Calculated properties

Gd3 Nb4 O3 in P2$_{1}$/m, monoclinic by DFT-r2SCAN -> crystal density 9.28 g/cm3, energy relative to competing phases 98 meV per atom, cohesive energy 6.39 eV/atom, total density of states (TDOS) at E$_{F}$ 0.72 per eV per atom
Ca1 Cu1 Mn1 Se4 Zn1 in P4/nmm, tetragonal by DFT-r2SCAN -> crystal density 5.06 g/cm3, energy relative to competing phases 200 meV per atom, cohesive energy 3.48 eV/atom, total density of states (TDOS) at E$_{F}$ 0.19 per eV per atom
Si1 Y4 Zr1 in C2/m, monoclinic by DFT-r2SCAN -> crystal density 4.69 g/cm3, energy relative to competing phases 124 meV per atom, cohesive energy 4.73 eV/atom, total density of states (TDOS) at E$_{F}$ 0.84 per eV per atom
Be32 Co3 Fe12 Nb1 in I-4m2, tetragonal by DFT-r2SCAN -> crystal density 4.81 g/cm3, energy relative to competing phases 18 meV per atom, cohesive energy 4.34 eV/atom, total density of states (TDOS) at E$_{F}$ 0.27 per eV per atom
Cr2VO5 in P-1 by DFT-r2SCAN -> crystal density 4.90 g/cm3, energy relative to competing phases 17 meV per atom, cohesive energy 5.73 eV/atom
NbAsS5 in P-1 by r2SCAN+rVV10 -> crystal density 3.31 g/cm3, energy relative to competing phases 23 meV per atom, cohesive energy 4.20 eV/atom
c-zirconium(IV) oxide by r2SCAN+rVV10 -> crystal density 6.25 g/cm3, cohesive energy 7.65 eV/atom; vs lab value: density = 5.89 g/cm³ (cubic, single crystal, synthetic gem cubic zirconia); ZrO2 (P21/c): cohesive energy = 7.59 eV per atom (atomization enthalpy at 298 K, from measured heats, thermochemical cycle)
Au2CSe in P1 by r2SCAN+rVV10 -> crystal density 10.25 g/cm3, energy relative to competing phases 80 meV per atom, cohesive energy 4.47 eV/atom, total density of states (TDOS) at E$_{F}$ 0.12 per eV per atom
NdTiTe3 in Pnma, no spin by r2SCAN+rVV10 -> crystal density 6.98 g/cm3, total density of states (TDOS) at E$_{F}$ 0.843 per eV per atom
Ga3 Ge1 La2 in P-6m2, hexagonal by DFT-r2SCAN -> crystal density 6.58 g/cm3, energy relative to competing phases 15 meV per atom, cohesive energy 4.21 eV/atom, total density of states (TDOS) at E$_{F}$ 0.41 per eV per atom
Ge1 Mn3 V2 in P6$_{3}$/mmc, hexagonal by DFT-r2SCAN -> crystal density 6.78 g/cm3, energy relative to competing phases 202 meV per atom, cohesive energy 3.90 eV/atom, total density of states (TDOS) at E$_{F}$ 0.53 per eV per atom
K2 Se3 Sn2 in Pmmn, orthorhombic by rev-vdW-DF2 -> crystal density 3.90 g/cm3, energy relative to competing phases 74 meV per atom